First-principles data

1. C16 Zr₂Ni, r2SCAN structure: r2SCAN with spin–orbit coupling + Boltzmann transport with a constant mean free path (remark: not checked against measurements) transverse orbital magnetoresistance Δρ/ρ at Bλ = 100 T nm (averaged over three axes) 3.0 %, transverse orbital magnetoresistance Δρ/ρ at Bλ = 1000 T nm (averaged over three axes) 76 %, relative resistivity change from orbital motion in a longitudinal magnetic field, averaged over three axes at Bℓ = 100 T nm 1.5 %, relative resistivity change from orbital motion in a longitudinal magnetic field, averaged over three axes at Bℓ = 1000 T nm 31 %
2. perovskite-phase CaTiO₃, (001) film at +2% biaxial strain, space group Pmn21, pseudocubic axes a ≤ b: r2SCAN+rVV10 (remark: not checked against measurements) average polar displacement of Ti along a 0.094 Å, polar displacement parallel to b averaged over titanium sites 0.094 Å, c component of the average Ti polar displacement 0.000 Å
3. wurtzite AlN [P63mc], B on Al's site next to Si on Al's site, in its lowest form at each charge: DFT-HSE06 (remark: not checked against measurements) E(0/1-) - E_VBM 5.14 eV, pressure derivative of the (0/-1) level position above the valence-band maximum 17 meV/GPa, d(EC − ET)/dp, 0/-1 level 26 meV/GPa
4. InGaZnO₄ in the amorphous state, O atom (bonded to 2 In and 1 Ga; 2.68 Å from the defect) at an O vacancy (charge 0; the missing O was bonded to 1 In, 1 Ga and 1 Zn; nearest metals In at 1.6 Å, Ga at 1.6 Å, Zn at 2.7 Å, Zn at 3.1 Å and Ga at 3.4 Å): DFT-r2SCAN (remark: such values missed their lab check; a learned potential made the glass) ¹⁷O quadrupole coupling C_Q (eQV_zz/h) 4.57 MHz, EFG asymmetry parameter η 0.47
5. hcp Ru (101̄1)[12̄10] symmetric tilt grain boundary containing Zn, most stable site, one solute atom per 0.66 nm²: DFT-r2SCAN distance from the Zn solute to the nearest Ru atom 2.56 Å, Bader charge of the Zn solute 0.27 e, Voronoi atomic volume of segregated Zn 13.3 Å³
6. amorphous InGaO_x (In/Ga = 1/1), O atom (bonded to 2 In and 1 Ga; 3.29 Å from the defect) at interstitial H (charge +1; as a hydroxyl; nearest metals In at 2.6 Å, Ga at 2.8 Å, In at 2.8 Å, Ga at 3.0 Å and Ga at 3.0 Å): DFT-r2SCAN (remark: such values missed their lab check; a learned potential made the glass) ¹⁷O quadrupole coupling C_Q (eQV_zz/h) 5.60 MHz, EFG asymmetry parameter η 0.18
7. rutile phase of TiO₂, (100) film strained 25% of the way to the lattice of SnO2, space group Pnn2: DFT-PBEsol (remark: not checked against measurements) lowest zone-centre optical mode frequency (24-atom cell, LO–TO splitting neglected) 54 cm⁻¹, highest optic-mode wavenumber at the Brillouin-zone centre (cell of 24 atoms, LO–TO splitting omitted) 798 cm⁻¹
8. bare TiN(100), reaction Mo(cht)(CO)3 → Mo(cht)(CO)2* + CO* (Mo(cht)(CO)3 = tricarbonyl(cycloheptatriene)molybdenum) at a full inhibitor layer of butylphosphonic acid (bound by BuPO3H2 → PC4H10O3* + ½ H2; 5.6 per nm²), 1.78 nm² cell, gas at 10 Pa: transition-state theory on r2SCAN+rVV10 (remark: not checked against measurements; a surface atom is drawn up, over an unknown barrier; from a constrained structure, not a true saddle; its electronic state is in doubt; the final products' energy is unknown; with estimated vibrations) base-10 logarithm of the per-site net rate in s⁻¹ at 150 °C, assuming no competing reactions -103.7, base-10 logarithm of the per-site net rate in s⁻¹ at 250 °C, assuming no competing reactions -84.5, base-10 logarithm of the per-site net rate in s⁻¹ at 350 °C, assuming no competing reactions -71.4